Mn2ZnAl [Fm-3m] by DFT-r2SCAN => D_calc 5.96 g/cm^3, energy of cohesion 3.05 eV/atom, density of states at the Fermi energy 0.501 per eV per atom